DFT results

| crystal | case | functional | remark | quadrupole coupling C_Q of ¹⁷O [MHz] |
|---|---|---|---|---|
| amorphous In-Ga oxide (In:Ga = 1:2) | O atom (bonded to 1 In and 2 Ga at 1.82 to 2.08 Å), defect-free, quenched sample 2 | HSE06 on r2SCAN geometries | such values missed their lab check; a learned potential made the glass | 5.02 |